Calculated properties

GdYCuO4 (Cmcm)
functional: HISS
theoretical energy gap: 0.00 eV

rock-salt AgBr (Fm-3m), (110) surface, 14.0 Å film
functional: DFT (LDA)
theoretical energy gap: 0.48 eV
observed: bulk AgBr (Fm-3m): band gap 2.68 eV (indirect)

V₃Mo₂Pd (P4/mmm, #123)
functional: DFT-r2SCAN
theoretical energy gap: 0.00 eV

CuPSe (Pnma, #62)
functional: HSEsol
theoretical energy gap: 0.00 eV